With r²SCAN, we obtain for cubic CaFeH6Mg in #216 (biaxially strained by +1.5% in the (110) plane) an energy relative to the unstrained cell of 1.480 meV/atom and a mean in-plane stress, positive in tension of 2.098 GPa.